First-principles data

Q: What does r2SCAN shifted to the HSE06 gap give for Rb₂La₂PuO₆ (C2/m)?
A: The refractive index at long wavelengths is 1.79, the electronic permittivity is 3.21, the refractive index at 589 nm is 1.82, the birefringence at long wavelengths is 0.134, the birefringence at 589 nm is 0.146 and the Abbe number is 38.

Task: estimate the r2SCAN result for SrY₈ (Fmmm).
Answer: states at the Fermi level per eV per atom of its element (Sr 4d) 0.72 and states at the Fermi level per eV per atom of its element (Y 4d) 0.95